{"compound": "wurtzite GaN", "space_group": "P63mc", "system": "Cd on Ga's site next to a vacancy of N, net spin 1 μB at charge +1 and 0 μB at charge 0", "method": "r2SCAN", "remark": "one charge is never the lowest (negative U); such energies were too low in their lab check", "vertical emission energy if radiative (electron capture at charge +1) [eV]": 1.59, "vertical photoionization energy (hole release from charge +1) [eV]": 0.78}
{"compound": "silicon (Si)", "system": "substitutional Fe (Fe_Si), spin-polarized, total moment 4 μB at charge state 0 and 5 μB at charge state -1", "method": "HISS", "remark": "the spin is unsure; such values missed their lab check", "vertical emission energy if radiative (electron capture at charge 0) [eV]": 0.84, "vertical photoionization energy (electron release from charge -1) [eV]": 1.01, "vertical emission energy if radiative (hole capture at charge -1) [eV]": 0.41, "vertical photoionization energy (hole release from charge 0) [eV]": 0.58}
{"compound": "monoclinic HfO2", "space_group": "P21/c", "system": "vacancy of Hf, net spin 1 μB at charge -1 and 0 μB at charge -2, in a metastable form at charge -1", "method": "HISS", "remark": "one charge is never the lowest (negative U); the host also self-traps holes; such values missed their lab check", "vertical emission energy if radiative (hole capture at charge -2) [eV]": 0.93, "vertical photoionization energy (hole release from charge -1) [eV]": 4.33}
{"compound": "4H-silicon carbide", "system": "Ir interstitial (Irᵢ), spin-polarized, total moment 0 μB at charge state +3 and 1 μB at charge state +2", "method": "DD-r2SCAN", "remark": "one charge is never the lowest (negative U); such values missed their lab check", "vertical emission energy if radiative (electron capture at charge +3) [eV]": 1.72, "vertical photoionization energy (electron release from charge +2) [eV]": 2.67, "vertical emission energy if radiative (hole capture at charge +2) [eV]": 0.83, "vertical photoionization energy (hole release from charge +3) [eV]": 1.78}
{"compound": "magnesia (MgO)", "system": "P substituting for O (P_O), spin-polarized, total moment 1 μB at charge state 0 and 0 μB at charge state -1", "method": "HISS", "remark": "such values missed their lab check", "vertical emission energy if radiative (electron capture at charge 0) [eV]": 2.87, "vertical photoionization energy (electron release from charge -1) [eV]": 5.16, "vertical emission energy if radiative (hole capture at charge -1) [eV]": 2.65, "vertical photoionization energy (hole release from charge 0) [eV]": 4.94}
{"compound": "CuAu-I ordered InGaAs₂", "space_group": "P4̄m2", "system": "Pt substituting for Ga (Pt_Ga), spin-polarized, total moment 0 μB at charge state +1 and 1 μB at charge state 0", "method": "HISS", "remark": "the spin is unsure; such values missed their lab check", "vertical emission energy if radiative (electron capture at charge +1) [eV]": 0.68, "vertical photoionization energy (electron release from charge 0) [eV]": 0.88, "vertical emission energy if radiative (hole capture at charge 0) [eV]": 0.07, "vertical photoionization energy (hole release from charge +1) [eV]": 0.27}
{"compound": "zinc-blende boron arsenide", "system": "Co substituting for B (Co_B), spin-polarized, total moment 2 μB at charge state 0 and 3 μB at charge state -1", "method": "HSE06", "remark": "such energies were too low in their lab check", "vertical emission energy if radiative (electron capture at charge 0) [eV]": 1.40, "vertical photoionization energy (electron release from charge -1) [eV]": 1.56, "vertical emission energy if radiative (hole capture at charge -1) [eV]": 0.27, "vertical photoionization energy (hole release from charge 0) [eV]": 0.43}
{"compound": "m-zirconium dioxide", "system": "Hg substituting for Zr (Hg_Zr), spin-polarized, total moment 1 μB at charge state -1 and 0 μB at charge state -2", "method": "DD-r2SCAN", "remark": "one charge is never the lowest (negative U); such values missed their lab check", "vertical emission energy if radiative (electron capture at charge -1) [eV]": 3.34, "vertical photoionization energy (electron release from charge -2) [eV]": 5.17}
{"compound": "zircon-type hafnium orthosilicate", "system": "Si vacancy (V_Si), spin-polarized, total moment 2 μB at charge state 0 and 1 μB at charge state -1", "method": "DD-r2SCAN", "remark": "the same atoms are lower as another defect; such values missed their lab check", "vertical emission energy if radiative (electron capture at charge 0) [eV]": 3.86, "vertical photoionization energy (electron release from charge -1) [eV]": 7.01, "vertical emission energy if radiative (hole capture at charge -1) [eV]": 1.57, "vertical photoionization energy (hole release from charge 0) [eV]": 4.72}
{"compound": "α-quartz SiO2", "space_group": "P3221", "system": "interstitial Pt, net spin 1 μB at charge +1 and 0 μB at charge 0", "method": "r2SCAN", "remark": "such energies were too low in their lab check", "vertical emission energy if radiative (electron capture at charge +1) [eV]": 2.36, "vertical photoionization energy (electron release from charge 0) [eV]": 5.61, "vertical emission energy if radiative (hole capture at charge 0) [eV]": 1.00, "vertical photoionization energy (hole release from charge +1) [eV]": 4.25}
{"compound": "beta-silicon nitride", "system": "vanadium substituting for Si, spin-polarized, total moment 1 μB at charge state 0 and 2 μB at charge state -1", "method": "r2SCAN", "remark": "such energies were too low in their lab check", "vertical emission energy if radiative (electron capture at charge 0) [eV]": 1.88, "vertical photoionization energy (electron release from charge -1) [eV]": 3.34, "vertical emission energy if radiative (hole capture at charge -1) [eV]": 1.65, "vertical photoionization energy (hole release from charge 0) [eV]": 3.10}
{"compound": "germanium (Ge)", "system": "vacancy-H pair (V_Ge–Hᵢ), spin-polarized, total moment 1 μB at charge state -2 and 0 μB at charge state -3", "method": "DD-r2SCAN", "remark": "less sure for a partly filled level; such values missed their lab check", "vertical emission energy if radiative (electron capture at charge -2) [eV]": 0.06, "vertical photoionization energy (electron release from charge -3) [eV]": 0.16, "vertical emission energy if radiative (hole capture at charge -3) [eV]": 0.54, "vertical photoionization energy (hole release from charge -2) [eV]": 0.64}